DFT results

At the r2SCAN+U level, AlGeO6Ta in P42nm shows a calculated least direct gap of 2.65 eV.

According to HSE, NiBO2 in I-42d has a calculated least direct gap of 2.22 eV and a density of 5.31 g/cm³.

At the r2SCAN+rVV10 level, CrTe4V in Pnma shows a calculated least direct gap of 0.39 eV.

According to r²SCAN, Sc2MoN4 in Pnma has a calculated least direct gap of 2.08 eV.